DFT results

HgSbAs (space group R3m); PET-OMat-S (machine-learned potential) (remark: doubtful: it relaxed to a cell whose proportions differ from the given one's by over 8%; without LO-TO splitting); maximum zone-center phonon frequency (no LO-TO splitting): 229 cm^-1